DFT results

When the reaction Ta(N(CH3)2)N* + H* → TaN* + HN(CH3)2* on N-terminated ε-TaN(10-11) is calculated with r2SCAN+rVV10//rev-vdW-DF2 (remark: the same calculation in rev-vdW-DF2 missed its lab check; the saddle is only one stage's, and another may be higher; a lower path, on which other bonds change too, may exist; DFT didn't follow the whole path), the E$_{a}$ relative to separately adsorbed reactants is 2.67 eV.